DFT results

crystal  symmetry  theory  remark  result
Ca2La3N4  C2/m  r2SCAN  -  average Ca Bader charge 1.36 e; average La Bader charge 1.59 e; average N Bader charge -1.87 e
C10H8Ag3ClN2O4S2  C2/c  r2SCAN+rVV10  -  elastic constant C11 44.9 GPa; elastic constant C12 17.0 GPa; elastic constant C13 21.1 GPa; elastic constant C22 46.7 GPa; elastic constant C23 12.2 GPa; elastic constant C33 26.9 GPa
TaMo5  Cmmm  r2SCAN  -  bare conduction-electron plasma energy E_p 7.48 eV; smallest eigenvalue of the unscreened plasma frequency tensor 7.37 eV; energy of the lowest plasmon mode 11.04 eV; fraction of incident sunlight absorbed by an opaque specimen 34 %; daylight transmission at 10 nm thickness 15 %; hyperbolic window width 0.00 eV
La2CdO2Se2  P42/nmc  r2SCAN  -  electric field gradient V_zz at La 9.70 ×10²¹ V/m²; η of the EFG at La 0.03; La NQCC (absolute value) 48.3 MHz; position of the highest-frequency peak in the lanthanum NQR spectrum 10.4 MHz; electric field gradient V_zz at Cd -3.39 ×10²¹ V/m²; η of the EFG at Cd 0.00
Mn2CoAu  P4/mmm  r2SCAN  -  average interband ε₂ between 800 and 2500 nm 38
Rb2Dy2US6  C2/m  HSE06  4f levels left out  calculated E_g 2.75 eV
NbNiGa  P63/mmc  r2SCAN  -  real part of the dielectric function at 633 nm 2.0; ε″(633 nm) 23
Ba2SbAs2  P4/mbm  r2SCAN+rVV10  -  cell volume per atom 30.7 Å³/atom
NaCuMgF6  P312  r2SCAN  -  electric field gradient V_zz at Na -0.21 ×10²¹ V/m²; η of the EFG at Na 0.00; Na NQCC (absolute value) 0.528 MHz; position of the highest-frequency peak in the sodium NQR spectrum 0.264 MHz; electric field gradient V_zz at Cu -0.116 ×10²¹ V/m²; η of the EFG at Cu 0.00
zinc titanium nitride (ZnTiN2)  P3m1  HSE06  -  calculated E_g 2.15 eV
Tl2MgSnS4  I-42m  r2SCAN+SOC  -  hole-band spin splitting 0.00 meV; conduction-band spin splitting 0.00 meV; conduction band spin splitting parameter α_c 0.05 eV Å
Bi3S4  C2/m  r2SCAN+rVV10  -  real part of the dielectric function at 633 nm 13; ε″(633 nm) 7.4
Fe4AlGe  C2/m  r2SCAN  -  Ge NQCC (absolute value) 17.8 MHz; position of the highest-frequency peak in the germanium NQR spectrum 2.96 MHz
LiBa3Ru2O9  Cmcm  r2SCAN  -  Ru–O nearest-neighbor distance 1.84 angstrom; Li–O nearest-neighbor distance 2.08 angstrom; Ba–O nearest-neighbor distance 2.82 angstrom
Y6Bi2Sb3Te  C2/m  r2SCAN+rVV10  -  electric field gradient V_zz at Bi 1.57 ×10²¹ V/m²; η of the EFG at Bi 0.19; Bi NQCC (absolute value) 16.1 MHz; position of the highest-frequency peak in the bismuth NQR spectrum 2.67 MHz; electric field gradient V_zz at Te -1.70 ×10²¹ V/m²; η of the EFG at Te 0.63
Ca2ZnIn  P4/mmm  r2SCAN  -  heat of formation -0.41 eV/atom